Computed values

Task: estimate the MACE-MPA-0 (machine-learned potential) result for AlBiCd<sub>2</sub>O<sub>6</sub> (space group R3, #146).
Answer: formation enthalpy -1.57 eV per atom

Task: estimate the r²SCAN result for O<sub>11</sub>P<sub>4</sub>Pd<sub>2</sub>S (space group P2, #3).
Answer: formation enthalpy -1.68 eV per atom

Task: estimate the r2SCAN+rVV10 result for Pt<sub>6</sub>Sc<sub>4</sub>TiV (space group C2/m, #12).
Answer: formation enthalpy -1.09 eV per atom

Q: What does r²SCAN give for AuCaN (space group P4<sub>2</sub>/mmc, #131) (remark: doubtful)?
A: The formation enthalpy is -0.52 eV per atom.

Task: estimate the DFT-LDA result for ordered Nb<sub>0.5</sub>Ta<sub>0.5</sub>Al (space group Cmmm, #65).
Answer: formation enthalpy -0.25 eV per atom

Task: estimate the HSE result for F<sub>6</sub>HfMn (space group R-3, #148).
Answer: formation enthalpy -3.60 eV per atom

Task: estimate the r²SCAN result for SrYPb4 (space group I-4m2).
Answer: formation enthalpy -0.32 eV per atom

Q: What does OFR2 give for C<sub>4</sub>HfNb<sub>3</sub> (space group Pm-3m, #221)?
A: The formation enthalpy is -0.82 eV per atom.